* LaYIn6 (P-6m2): DFT (r2SCAN) imaginary part of the interband dielectric function at 3 eV 14, imaginary part of the interband dielectric function at 5 eV 6.6
* GaRhSb (F-43m): DFT (r2SCAN) imaginary part of the interband dielectric function at 3 eV 10, imaginary part of the interband dielectric function at 5 eV 11